| Formula | Symmetry | Case | Functional | Remark | Result |
|---|---|---|---|---|---|
| Hf3Rh2Al3 | P-62m, no. 189 | Hf_Rh^{0}, 24-atom host supercell, chemical potentials taken from the elemental phases | HSE06 | doubtful: it includes the strain energy of another functional's geometry | formation energy E_f 4.67 eV |
| Ca8Mg2Rh | C2/m | (001) surface, 6.7 Å film | PBEsol | - | electronic DOS in a window of about ±0.2 eV centered on the Fermi energy 1.085 states/eV per atom |
| MgCr2Te4 | I41/amd | Ti substituting for Cr, 1 in 8 | vdW-DF2 | doubtful: the moment doesn't fit the electron count, so bands are partly filled on this k-mesh | total spin moment per cell 21.9 Bohr magnetons; maximum local spin moment 2.973 Bohr magnetons |
| Ir2RhGa4 | I4/mmm, no. 139 | Rh_Ir^{0}, 28-atom supercell | r²SCAN | - | electronic DOS in a window of about ±0.4 eV centered on the Fermi energy 0.409 states/eV per atom |
| HfLiAu3Hg | Cm, no. 8 | - | PBEsol | doubtful: the cell and its end members may not have kept one structure | enthalpy of mixing ΔH_mix from the C2/m end members HfAu4Hg and HfLi4Hg -137.3 meV/atom |
| AcScTeO6 | P312, no. 149 | - | r²SCAN+rVV10 | - | directionally averaged hole effective mass (harmonic mean) 1.651 mₑ |
| Y6RuRh5 | Cmmm, no. 65 | - | PET-OMat-S (machine-learned potential) | - | B0 108 GPa |
| Ti12In3Sn | Pmmm, no. 47 | Zn_In (site 1 of 2), 1 out of 6 | HSE06 | - | electronic DOS in a window of about ±0.4 eV centered on the Fermi energy 0.969 states/eV per atom |
| AgRhF4 | P2_1/c, no. 14 | - | r²SCAN | - | cell parameter a 6.085 angstrom; lattice parameter b 4.975 angstrom; lattice parameter c 5.223 angstrom |
| BaCoNiP2 | - | (100) thin film, t ≈ 8 Å, outermost Ba atoms replaced with Eu | PBEsol | - | workfunction 4.16 eV |
| Sn2HgBi2 | P-1 | (001) surface, 11.5 Å film | HSE12 | doubtful: it includes the strain energy of another functional's geometry | surface energy 0.39 J/m2 |
| BaPb3Cu4Te8 | I4mm, no. 107 | - | HSE06 | doubtful: it includes the strain energy of another functional's geometry | ΔEf -0.42 eV/atom |
| Bi2Al4O9 | Pbam, no. 55 | - | SOGGA | - | ΔEf -2.46 eV/atom |
| MgPbF6 | R-3 | (11-20) surface, 5.3 Å film | HSE12 | - | calculated VBM–CBM gap 5.34 eV |
| FeRh2Ge | I4/mmm | - | HSE06 | doubtful: it includes the strain energy of another functional's geometry | ΔEf -0.66 eV/atom |
| NbCo4Al | F-43m, no. 216 | Ge_Al, 1 out of 4 | HSE06 | - | electronic DOS in a window of about ±0.4 eV centered on the Fermi energy 0.248 states/eV per atom; spin polarization near EF -37.10 %; total spin moment per cell 23.59 Bohr magnetons; maximum local spin moment 1.987 Bohr magnetons |
| (110)-oriented ordered LiBr0.5I0.5 surface | I-42d, no. 122 | film thickness 8.6 Å | HSEsol | - | IP 7.43 eV |
| CoAu3Al6 | P3m1, no. 156 | - | PBEsol | - | B0 128 GPa |
| BaCoTe2O8 | C2/m, no. 12 | - | MACE-MPA-0 (machine-learned potential) | - | mean atomic volume 17.4 Å3/atom |
| Ni3B | P1, no. 1 | Cu_Ni (next to 3 B and 10 Ni), 1 out of 24 | HISS | - | electronic DOS in a window of about ±0.4 eV centered on the Fermi energy 0.390 states/eV per atom |
| BaCaGeS4 | P2_1/m, no. 11 | v_Ca^{0}, 56-atom host supercell, chemical potentials taken from the elemental phases | PBEsol | - | formation energy E_f 6.64 eV |
| Ba3Sr2Al5Sn | P-6m2 | neutral Ba-on-Sr antisite, 33-atom cell | r²SCAN | - | mean outward NN displacement Δr around the defect 0.015 angstrom; displacement d_max of the most displaced host atom 0.143 angstrom |
| Ca2SnGeTe4 | P2/m, no. 10 | v_Ca^{0} (site 2 of 2), 32-atom host supercell, chemical potentials taken from the elemental phases | HSE06 | doubtful: it includes the strain energy of another functional's geometry | formation energy E_f 4.40 eV |
| Ti7Ni3 | P6_3mc, no. 186 | - | HSE06 | - | electronic DOS in a window of about ±0.4 eV centered on the Fermi energy 0.852 states/eV per atom |